{"formula": "Ta-Ru-Al-Co compound TaRuAlCo", "sg": "Pmmm", "case": "with the lattice vectors of TaRuIrCo", "xc": "DFT (r2SCAN)", "density of states N(E) averaged over approximately EF ± 0.2 eV [states/eV per atom]": 0.807, "mean Fermi speed [10⁵ m/s]": 3.364, "spin polarization near the Fermi level [%]": -6.05, "largest single-site spin moment (m_max) [μ_B]": 0.513}